Simulation summary

We ran r2SCAN on CrNi2Zn (space group P4/mmm) and found that its permittivity at 633 nm (ε1) is -14 and its permittivity at 633 nm (ε2) is 37.
We ran r2SCAN on rhombohedral RbNp(AsO<sub>4</sub>)<sub>2</sub> (space group R-3) and found that its effective density of valence states at 300 K is 1e+21 per cm³, its distance to the next valence band of its spin is 0.29 eV and its distance to the valence top of the other spin is 1.01 eV.